{"formula": "substitutional nitrogen impurity (N_O) in an amorphous oxide of Ga and Zn in the atomic ratio 1:5", "case": "charge 0, with N bonded to Zn at 1.91 Å, Zn at 1.94 Å, Zn at 1.96 Å, Zn at 2.09 Å", "xc": "r²SCAN", "remark": "a learned potential made the glass", "net charge on that N (Bader partitioning) [e]": -1.22}
{"formula": "N on O's site in amorphous In-Ga-Zn oxide (In:Ga:Zn = 3:2:1)", "case": "charge 0, with N bonded to Ga at 1.92 Å, Zn at 2.03 Å, In at 2.13 Å", "xc": "r²SCAN", "remark": "a learned potential made the glass", "net charge on that N (Bader partitioning) [e]": -1.15}